Calculated properties

crystal, space group, system, functional, remark, result
B-Ta2O5, C2/c, interstitial Zn, r²SCAN, a lower state may be missing, no. of unpaired electrons for defect charge +2 0.0; no. of unpaired electrons for defect charge +1 1
hydroxylated (101) face of α-cristobalite SiO₂ with 4.9 OH nm⁻² present as single silanols, -, "band of the bend of OH bonded to Si (2 modes per cell) at the reacting site after the step O-H* + Si(nPr)Cl3 → O-Si(nPr)Cl2* + HCl, 1.6 nm² cell", r2SCAN+rVV10, "not checked against measurements; the product may have lower forms; less sure, as it couples to atoms that were held", surface-normal component of the infrared intensity per cell 73 km/mol
amorphous InGaZnO4 of low density (4.75 g/cm³), -, "Zn atom (bonded to 3 O; 3.12 Å from the defect) at interstitial H (charge -1; as a hydroxyl; nearest metals Zn at 2.6 Å, In at 2.8 Å, In at 2.8 Å, Zn at 2.9 Å and Zn at 3.1 Å)", r²SCAN, "not checked against measurements; a learned potential made the glass; it may ionize in a larger cell; metals trap two of the electrons, and in HSE06 such forms are almost never as stable as charge +1; without the cell's charged background, about 0.2 eV higher per unit of positive charge; with the core hole its sign may differ", Zn 1s BE shift (initial state only) vs. mean Zn BE of the defect-free film 0.07 eV; initial-state Zn 1s core-level shift (CLS) from the same atom's binding energy in the pristine structure 0.00 eV
"H₂O on the SiCl-modified CoSi₂(111) slab (silicon termination, initial SiCl surface density 5.4 per nm²)", -, 1.12 nm² cell, r2SCAN+rVV10//rev-vdW-DF2, the same calculation in rev-vdW-DF2 missed its lab check on clean surfaces, adsorption energy (negative values indicate binding) -0.55 eV; adsorption energy difference from the bare surface (positive if weaker) -0.09 eV
"hcp-Ru(10-10) with post-deposition-annealed Cl, 4.3 atoms/nm² placed at random", -, "mean of 2 samples, cut with its top layer 0.78 Å above the next, 92 Å² surface cell", r²SCAN, not checked against measurements, share of surface-reflected electrons that conserve k∥ 0.65; interband share of electron reflection 0.58
tungsten (W), No. 229, "Al solute substituting for W at the 71° mixed dislocation with Burgers vector 1/2⟨111⟩, Burgers vector 1/2⟨111⟩, line along ⟨111⟩, glide plane (110), one defect per 8.2 Å of line", GGA-PBEsol, the same calculation in r2SCAN missed its lab check, "segregation energy to the dislocation, sign chosen so that positive means attraction 0.65 eV"
"CO on the silicon-terminated IrSi(011) surface, Miller index referred to axes b < a < c", -, -, rev-vdW-DF2, this method missed its lab check on binding energies, "harmonic ΔG_ads at 200 °C, 10 Pa -0.31 eV; harmonic ΔG_ads at 300 °C, 10 Pa -0.07 eV; harmonic ΔG_ads at 400 °C, 10 Pa 0.17 eV"
first transition state in the aqueous cleavage of the Sn-O bond of Sn(OH)3-OSn(OH)2CH3 (a cluster model of a tin-oxo resist) by HCl, -, "3 further explicit waters, etchant at 1 mol/L, its parts already together, a path on which the metal first binds the new group; at this point: Sn-Cl forms", ωB97M-V/SMD//B3LYP-D4, -, Wiberg bond order (WBO) of the tin–oxygen bond to the leaving group 0.33; IAO charge on the central Sn atom 1.93 e; net atomic charge of the leaving O from IAO population analysis -0.85 e; bond order (Wiberg) of the nascent Sn–Cl bond 0.11
gas-phase reaction WCl2(NH2)4 → WCl(NH2)4 + Cl, -, -, a collision-limit estimate on PBE0-D3(BJ), not checked against measurements, "upper-bound log10 k(p→∞) at 200 °C, with k in s⁻¹ -8.9; upper-bound log10 k(p→∞) at 300 °C, with k in s⁻¹ -4.2; upper-bound log10 k(p→∞) at 400 °C, with k in s⁻¹ -1.0"
solid In(C5H10NOS)(Et)2 (C5H10NOS has SMILES CCN(CC)C(=O)[S-]), -, "molecules joined by long bonds, space group P21/c, 4 formula units per primitive cell", PBE0-D4//rev-vdW-DF2, "the same calculation in rev-vdW-DF2 missed its lab check on differences between like compounds; melting and decomposition are ignored; this method overstates metal-organics' vapor pressures, on average over tenfold", log10 of the 25 °C saturation vapor pressure in Pa -0.6; log10 of the 50 °C saturation vapor pressure in Pa 0.9; log10 of the 100 °C saturation vapor pressure in Pa 3.4; log10 of the 150 °C saturation vapor pressure in Pa 5.2; T_subl at p_sat = 1 Torr 346 K
A15 PtNb₃, -, r2SCAN structure, r2SCAN + SOC + Boltzmann transport with a constant mean free path, the same calculation in r2SCAN missed its lab check; the lattice has imaginary phonons at 295 K in one or more functionals; the mean Hall coefficient's sign depends on the scattering that is assumed, apparent carrier concentration from the magnitude of the mean Hall coefficient at 295 K 53.0 ×10²² cm⁻³; Hall mobility per nm of mean free path at 295 K 0.0647 cm2/V·s
CCHCHCHCCH₂CH₂CO* → CCHCHCHCCHCH₂CO* + H* on Rh(111), -, -, harmonic transition-state theory on RPBE//rev-vdW-DF2, -, "lg(k_fwd/s⁻¹) at 200 °C 5.3; lg(k_fwd/s⁻¹) at 300 °C 6.7; lg(k_fwd/s⁻¹) at 400 °C 7.7; log₁₀(k_−1/s⁻¹), reverse step, per site with θ = 1 for each reacting adsorbate, T = 300 °C 6.4"
non-crystalline In–Ga–Zn oxide with [In]:[Ga]:[Zn] = 1:3:6, -, "O atom (neighbours Ga at 1.83 Å (which has 4 O), Zn at 1.97 Å (4 O), Zn at 2.10 Å (4 O), Zn at 2.25 Å (5 O); 2.92 Å from the defect) at an O vacancy (charge +1; the missing O was bonded to 1 Ga and 3 Zn; nearest metals Zn at 1.7 Å, Zn at 1.7 Å, Zn at 2.5 Å, Ga at 2.8 Å and Zn at 3.1 Å)", LAK on r2SCAN geometries, a learned potential made the glass; this form is never the stable one in HSE06, local s spin magnetization inside the PAW sphere 0.006 electrons; p-orbital spin population in the atom's PAW sphere 0.037 electrons
Au_4 cluster on the bare buckled-dimer Si(100) surface in its p(2×2) cell, -, lowest heaped or upright form, r2SCAN+rVV10, may include a change of the surface itself, smallest Au-Au separation within the cluster 2.64 Å; shortest interatomic distance to Si in the surface 2.29 Å; sum of the Hirshfeld spin moments of the cluster atoms 0.0 μB; cluster adhesion energy referenced to the unrelaxed gas-phase cluster in its supported shape (positive means bound) 8.73 eV
oxygen vacancy with incorporated hydrogen near the interface between amorphous HfO₂ and the amorphous InGaZnO₄ beneath it, -, 1.0 Å into the amorphous InGaZnO4 from interface 1, r²SCAN, one site in one model; the passivant doesn't stay bonded at the defect; this method missed its lab check, "bond length O-H (q = +3) 0.979 Å; harmonic O-H stretching-mode wavenumber (q = +3) 3491 cm⁻¹; anharmonic O–H stretching frequency, charge state +3 3250 cm⁻¹; harmonic vibrational frequency of the O-D stretch, charge +3 2542 cm⁻¹; anharmonic O-D stretching frequency, charge state +3 2415 cm⁻¹"
otherwise H-terminated Si(001)-(2×1), -, "reaction C2H2(g) → C2H2* (addition to dangling bonds; one C atom bonds to each site) at the two atoms of one dimer (bare Ge and bare Ge), 2.36 nm² cell", r2SCAN+rVV10, -, "change in activation energy on including ZPE, with the adsorbed state as the initial state -0.02 eV; ZPE(TS) − ZPE(separated reactants) 0.01 eV; zero-point vibrational energy (ZPVE) correction to the adsorption energy of the reactant before it reacts 0.03 eV; zero-point energy correction to the reaction energy from the separated reactants to the product 0.13 eV"
non-crystalline In–Ga–Zn oxide with [In]:[Ga]:[Zn] = 4:2:3, -, "In atom (with a share of the trapped electrons; neighbours O at 2.15, 2.16, 2.16, 2.27 and 2.52 Å; nearest metal In at 3.09 Å; 1.73 Å from the defect) at an O vacancy (charge 0; the missing O was bonded to 3 In and 1 Zn; nearest metals In at 1.7 Å, In at 2.1 Å, Zn at 2.4 Å, In at 2.7 Å and Zn at 3.1 Å)", r²SCAN, not checked against measurements; a learned potential made the glass; it may ionize in a larger cell; with the core hole its sign may differ, In 1s BE shift (initial state only) vs. mean In BE of the defect-free film 0.02 eV; initial-state In 1s core-level shift (CLS) from the same atom's binding energy in the pristine structure 0.58 eV
gas-phase reaction LaCp3(NH2Me) → LaCp3 + MeNH2, -, -, PBE0-D3(BJ), -, La-N bond length to the leaving ligand in the reactant 2.696 Å; total Mayer-Wiberg bond order to the leaving ligand 0.34; inverse compliance constant of the breaking bond 56 N/m; total Bader charge of the departing ligand in the reactant complex 0.05 e; De (frozen fragment geometries) 94 kJ mol⁻¹
the aqueous half-reaction [VO(OH)(H2O)4]⁺ + H⁺ + e⁻ ⇌ [V(OH)2(H2O)4]⁺, -, -, r2SCAN-D4/SMD//B3LYP-D4 with 12 explicit outer waters, the method's mean absolute error on like measurements is 0.30 V, E° vs SHE 0.10 V
GaLa₃, No. 221, r2SCAN structure, r2SCAN + SOC, the lattice has imaginary phonons at 295 K in one or more functionals, mean Fermi velocity vF 3.96 ×10⁵ m/s
C₂H₅ overlayer on Al₃Sc(111) with both Al and Sc exposed, -, 1.16 nm² cell, r2SCAN+rVV10//rev-vdW-DF2, not checked against measurements, "integral formation energy per adsorbate at 0.9 nm⁻², CH₄(g)/H₂(g) references 1.01 eV; integral formation energy per adsorbate at 1.7 nm⁻², CH₄(g)/H₂(g) references 1.01 eV; integral formation energy per adsorbate at 3.4 nm⁻², CH₄(g)/H₂(g) references 1.05 eV; integral formation energy per adsorbate at 5.2 nm⁻², CH₄(g)/H₂(g) references 1.21 eV; integral formation energy per adsorbate at 6.0 nm⁻², CH₄(g)/H₂(g) references 1.32 eV; integral formation energy per adsorbate at 6.9 nm⁻², CH₄(g)/H₂(g) references 1.41 eV"
"AlN (wurtzite), Y content 33.3% of cation sites", -, "stress-free, one quasi-random Al32Y16N48 cell, uniform polarization reversal through the layered hexagonal structure", LDA, not checked against measurements, "transition-state energy for polarization switching, relative to the initial polar state 168.5 meV per formula unit; energy of the polarization-reversed state with respect to the starting state, for a fixed dopant arrangement 1.1 meV per formula unit"
α-quartz germanium dioxide, No. 152, "complex formed by a germanium vacancy and a hydrogen interstitial defect, charge -1", r²SCAN, -, Bader partial charge q on one oxygen atom lying 4.7 Å from the defect center -1.27 e
non-crystalline In–Ga–Zn oxide with [In]:[Ga]:[Zn] = 2:2:1, -, "O atom (of a hydroxyl; neighbours Zn at 1.99 Å (which has 4 O), In at 2.16 Å (6 O), In at 2.51 Å (6 O); H at 0.971 Å; 0.97 Å from the defect) at interstitial H (charge +1; as a hydroxyl; nearest metals Zn at 2.3 Å, In at 2.5 Å, Zn at 2.6 Å, In at 2.6 Å and In at 2.8 Å)", r2SCAN with a full core hole, such values missed their lab check; a learned potential made the glass, oxygen K-edge absorption threshold shift ΔE relative to the same atom in the absence of the defect 2.05 eV; O K-edge XAS spectral centroid relative to that of the same atom in the absence of the defect 0.96 eV